When the gas-phase dissociative ionization e⁻ + HfMe(NMe2) → HfMe⁺ + NMe2 + 2 e⁻ is calculated with B2GP-PLYP-D3(BJ)//ωB97X-D3(BJ) (remark: not checked against measurements; the spin-orbit correction may lower a closed shell slightly too much), the thermochemical threshold energy at 0 K is 10.49 eV.
When the gas-phase ion-pair formation e⁻ + WCp2H → WCp2⁺ + H⁻ + e⁻ is calculated with B2GP-PLYP-D3(BJ)//ωB97X-D3(BJ) (remark: not checked against measurements), the thermochemical threshold energy at 0 K is 8.40 eV.
We ran PBE0-D3(BJ)//ωB97X-D3(BJ) on the reaction AgCl(PH3)(g) + e⁻ → Ag(PH3)⁺(g) + Cl⁻(g) + e⁻ (remark: not checked against measurements) and found that its thermochemical threshold energy at 0 K is 6.59 eV.
When the fragmentation of an isolated V(OH)3 molecule into V(OH)2⁻ and OH upon electron attachment is calculated with r2SCAN-D4//ωB97X-D3(BJ) (remark: not checked against measurements; a ground state's spin is unsure), the thermochemical threshold energy at 0 K is 3.96 eV.